## bare (111)-oriented copper surface, ordered monolayer of the carboxylic acid C7HF5O2 (R-COOH → RCOO* + ½ H2, R = pentafluorophenyl), 3.64 molecules per nm², 2 per cell
optB88-vdW on rev-vdW-DF2 geometries results
remark: this kind of calculation missed its lab check; such changes were mostly too negative; noisy by about 0.05 eV
change in work function on coating: 0.28 eV

## HfO2(001) (monoclinic, clean surface), ordered monolayer of the thiol C4H10S (R-SH → RS* + H*, R = butyl, H* on a surface anion), 3.79 molecules per nm², 1 per cell
optB88-vdW on rev-vdW-DF2 geometries results
remark: this kind of calculation missed its lab check; such changes were mostly too negative
change in work function on coating (the step in the vacuum level, with no band bending): -1.26 eV

## bare α-Al2O3(0001), ordered monolayer of the carboxylic acid C12H24O3 (R-COOH → RCOO* + H*, R = 11-hydroxyundecyl, H* on a surface anion), 5.11 molecules per nm², 1 per cell
rev-vdW-DF2 results
remark: this kind of calculation missed its lab check; such changes were mostly too negative
change in work function on coating (the step in the vacuum level, with no band bending): -1.21 eV

## bare (110)-oriented tungsten surface, ordered monolayer of the alkyne C8H6 (R-C≡CH → RCC* + ½ H2, R = phenyl), 4.72 molecules per nm², 2 per cell
r2SCAN+rVV10 on rev-vdW-DF2 geometries results
remark: this kind of calculation missed its lab check; such changes were mostly too negative
change in work function on coating: -1.16 eV